First-principles data

| formula | symmetry | system | theory | result |
|---|---|---|---|---|
| W$_6$PtAl | Pm-3, no. 200 | biaxially strained by +1% in the (001) plane | revPBE | density of states N(E) averaged over approximately E$_F$ ± 0.2 eV 0.445 states/eV per atom |
| ordered In$_{0.5}$Al$_{0.5}$BP$_2$ | R3m, no. 160 | - | DFT-LDA | density of states N(E) averaged over approximately E$_F$ ± 0.2 eV 0.080 states/eV per atom |
| MnPtNi$_6$ | P4/mmm, no. 123 | - | GGA-PBE | density of states N(E) averaged over approximately E$_F$ ± 0.2 eV 1.461 states/eV per atom; spin polarisation near the Fermi level -49.66 %; maximum spin magnetic moment on a single atom 3.332 Bohr magnetons |
| HfZrNbSe6 | P3m1 | - | rev-vdW-DF2 | density of states N(E) averaged over approximately E$_F$ ± 0.2 eV 0.337 states/eV per atom |